Calculated properties

non-crystalline InGaZnO₄, Zn atom (bonded to 4 O; 2.43 Å from the defect) at interstitial H (charge -1; as a hydroxyl; nearest metals Zn at 2.4 Å, Ga at 2.6 Å, In at 2.6 Å, In at 2.9 Å and Zn at 3.2 Å) by LAK on r2SCAN geometries (remark: such values missed their lab check; a learned potential made the glass; it may ionize in a larger cell; metals trap two of the electrons, and in HSE06 such forms are almost never as stable as charge +1; includes a lasting rearrangement of the glass) -> zinc-67 quadrupolar coupling C_Q -22.8 MHz